DFT results

Compound & Space group & System & Theory & Result \\
\hline
Y$_2$Si$_2$O$_7$ & P2$_1$/m & $\mathrm{Bi_{Si}}$ center (site 1 of 2), substitution level 1/8 & r2SCAN & net spin magnetic moment per cell 1 Bohr magnetons; largest single-site spin moment (m$_{max}$) 0.241 Bohr magnetons \\
Ba$_3$Mg$_3$Au$_6$ZnCd$_2$ & C2 & - & r2SCAN & volume 25.0 Å^3/atom \\